zinc diarsenide [P4₁2₁2], temperature: 600, bands: hse06, carriers: electrons, doping: 19
functional: strained cells' levels (r2SCAN, without spin-orbit coupling)
electron deformation potential: 1.9 eV

Rh7As5Se11 [R3], temperature: 600, bands: hse06, carriers: electrons, doping: 19
functional: strained cells' levels (r2SCAN, without spin-orbit coupling)
electron deformation potential: 3.2 eV

Mg₆As₃P [P4₂/nmc]
functional: strained cells' levels (r2SCAN, without spin-orbit coupling)
electron deformation potential: 2.6 eV

chalcopyrite BeSnAs₂, temperature: 600, bands: hse06, carriers: electrons, doping: 19
functional: strained cells' levels (r2SCAN, without spin-orbit coupling)
electron deformation potential: 1.7 eV